First-principles data

KEuBeF6 (P21/m)
functional: r²SCAN shifted to the HSE06 gap
refractive index at long wavelengths: 1.42
electronic permittivity: 2.01
refractive index at 589 nm: 1.42
birefringence at long wavelengths: 0.015
birefringence at 589 nm: 0.015
Abbe number: 130

Cs6AuH3Br2 (C2/m)
functional: r²SCAN+rVV10
electrons per atom (filled shells, Br 4p): 5.8
band centre from the valence band top (filled shells, Br 4p): -2.08 eV

C6H11BrN2O (P-1)
functional: r²SCAN+rVV10 shifted to the HSE06 gap
refractive index at 589 nm (at 10° from a): 1.59
refractive index at 589 nm (at 43° from b): 1.82
refractive index at 589 nm (at 24° from c): 1.96

LiNaCsSb (P2₁/m, no. 11)
functional: HSE
calculated band gap: 1.22 eV

MnFr₃Br₅ (I4/mcm, no. 140)
functional: r²SCAN+U+rVV10
energy above hull: 16 meV/atom
density: 5.15 g/cm³
formation energy with spin-orbit coupling: -1.768 eV/atom

SrPd2AsH (Cmcm)
functional: r²SCAN
formation energy: -0.74 eV per atom

cubic Cr₃B₇O₁₃Cl boracite
functional: r²SCAN+U
distance to the next valence band of its spin: 0.00 eV

Ag₂LaCa₃ (Pmc2₁, no. 26)
functional: r²SCAN
volume: 30.7 Å³ per atom

Ga₃Rh₂Li₃ (R3m, no. 160)
functional: r²SCAN
width of hyperbolic range: 0.00 eV
mean interband ε2 from 800 to 2500 nm: 45

ScAgGa4 (Immm)
functional: r²SCAN
field gradient Vzz (Ga): 8.57 ×10²¹ V/m²
field gradient's asymmetry (Ga): 0.26
quadrupole coupling size (Ga): 35.4 MHz
highest NQR line (Ga): 17.9 MHz

BaAu12Al6 (R-3m)
functional: r²SCAN
electrons per atom (filled shells, Ba 5p): 6.0
band centre from the Fermi level (filled shells, Ba 5p): -13.72 eV
electrons per atom (filled shells, Au 5d): 9.7
band centre from the Fermi level (filled shells, Au 5d): -5.08 eV
electrons per atom (filled shells, Al 3p): 2.5
band centre from the Fermi level (filled shells, Al 3p): -4.14 eV

FrCl4 (P21/c)
functional: r²SCAN+rVV10
formation energy: -1.07 eV per atom

LaCa (P-3m1, no. 164)
functional: r²SCAN
width of hyperbolic range: 0.00 eV
mean interband ε2 from 800 to 2500 nm: 35

ZnFrSbTe₃ (Cmcm, no. 63)
functional: r²SCAN+rVV10
formation energy: -0.60 eV per atom

NiRh4ZnGa2 (P4/mmm)
functional: r²SCAN
field gradient Vzz (Zn): -0.10 ×10²¹ V/m²
field gradient's asymmetry (Zn): 0.00
quadrupole coupling size (Zn): 0.287 MHz
highest NQR line (Zn): 0.086 MHz

CuBaBr₄ (I-4m2, no. 119)
functional: r²SCAN+rVV10
calculated least direct gap: 0.99 eV

ordered ZnSn₀.₅Ge₀.₅As₂ (I-4, no. 82)
functional: r²SCAN
electron density of states mass: 0.037 m_e
effective density of conduction states at 300 K: 1.8e+17 per cm³
distance to the next conduction band: 0.97 eV
hole mass: 0.38 m_e
hole density of states mass: 1.2 m_e
effective density of valence states at 300 K: 3.3e+19 per cm³

PbN2Br2 (C2/m)
functional: r²SCAN + SOC
valence spin splitting: 0.00 meV
valence spin splitting coefficient α: 0.00 eV Å
conduction spin splitting: 0.00 meV
conduction spin splitting coefficient α: 0.00 eV Å

Ag₅TlF₆ (C2/m, no. 12)
functional: r²SCAN
electron density of states mass: 0.52 m_e
effective density of conduction states at 300 K: 9.4e+18 per cm³
distance to the next conduction band: 2.37 eV
hole mass: 2.1 m_e
hole density of states mass: 7.1 m_e
effective density of valence states at 300 K: 4.7e+20 per cm³

TiAgKBr₆ (P-31c, no. 163)
functional: HSE
calculated least direct gap: 2.08 eV
calculated band gap with spin-orbit coupling: 2.05 eV

Al₃Ti₁₀Sb₃ (P-62m, no. 189)
functional: r²SCAN
remark: metallic, and in good metals electrons carry most of the heat
bulk over shear modulus: 1.95
longitudinal sound speed: 6.11 km/s
transverse sound speed: 3.37 km/s
mean sound speed: 3.76 km/s
Debye temperature: 429 K
minimum lattice thermal conductivity: 1.1 W/(m K)

InPS4 (P-1)
functional: r²SCAN+rVV10
bulk modulus: 20 GPa

Mn₃GeBr₈ (R-3m, no. 166)
functional: r²SCAN+U+rVV10
distance to the next valence band of its spin: 0.07 eV

C₁₆H₁₄CuO₆ (P2₁/c, no. 14)
functional: r²SCAN+rVV10
shear modulus: 9.1 GPa
Young's modulus: 23.3 GPa
Poisson ratio: 0.28
density: 1.81 g/cm³
hydrostatic bulk modulus: 17.5 GPa
universal anisotropy index: 0.84